Simulation summary

According to r2SCAN+U, B<sub>4</sub>Fe<sub>3</sub>NdO<sub>12</sub> (R32) has an electron effective mass m* of 37.00 m₀.